Computed values

LDA run on Zr5Ni4Al (P4/m, No. 83), uniaxial strain ε = -0.8% along [110] finished: density of states within about 0.2 eV of the Fermi level = 0.716 states/eV per atom
r2SCAN+SOC run on Zr2S (P63/mmc, No. 194), under 10 GPa finished: density of states within about 0.2 eV of the Fermi level = 0.379 states/eV per atom
r²SCAN run on VNi5 (Cmmm), -1.5% uniaxial strain along [001] finished: density of states within about 0.2 eV of the Fermi level = 1.057 states/eV per atom, energy relative to the unstrained cell = 1.230 meV/atom, uniaxial stress, positive in tension = -2.472 GPa
r²SCAN run on HfV3Al2C2 (P3m1), on the lattice of HfV3In2C2 finished: density of states within about 0.2 eV of the Fermi level = 0.606 states/eV per atom
GGA-PBEsol run on ordered ZnS0.2Te0.8 (R-3m, No. 166) (remark: doubtful) finished: density of states within about 0.2 eV of the Fermi level = 0.363 states/eV per atom
r2SCAN+rVV10 run on ScNi2Pt2Au (Imm2), +2.4% biaxial strain in the (001) plane, other dimensions held finished: density of states within about 0.2 eV of the Fermi level = 0.762 states/eV per atom, energy relative to the unstrained cell = 22.12 meV/atom, mean in-plane stress, positive in tension = 9.369 GPa
GGA-PBEsol run on LaPt2Si2 (I4/mmm, No. 139) finished: density of states within about 0.2 eV of the Fermi level = 0.620 states/eV per atom
r²SCAN run on 1T-niobium ditelluride, uniaxial strain ε = -1.6% along [11-20] finished: density of states within about 0.2 eV of the Fermi level = 0.615 states/eV per atom, mean Fermi velocity = 4.679 10⁵ m/s
r²SCAN run on LaNiO3 (P4/mbm, No. 127) finished: density of states within about 0.2 eV of the Fermi level = 0.117 states/eV per atom, spin polarisation near the Fermi level = 99.40 %, largest spin moment on one atom = 1.012 μB
LDA run on L21 Co2FeSi (remark: doubtful: the average over energy may be far from the value at the Fermi level itself, and can even change the other way) finished: density of states within about 0.2 eV of the Fermi level = 1.409 states/eV per atom
LDA run on SnS (I4/mmm) finished: density of states within about 0.2 eV of the Fermi level = 0.082 states/eV per atom
r²SCAN run on WNiRu3 (Cm, No. 8) finished: density of states within about 0.2 eV of the Fermi level = 0.795 states/eV per atom